Calculated properties

EuYBiAuO6 (space group P-1)
functional: r²SCAN
shear modulus: 38 GPa
Young modulus: 103 GPa

Co1 Pd5 Te1 (space group P4/mmm, #123)
functional: r²SCAN
shear modulus: 50 GPa
Young modulus: 135 GPa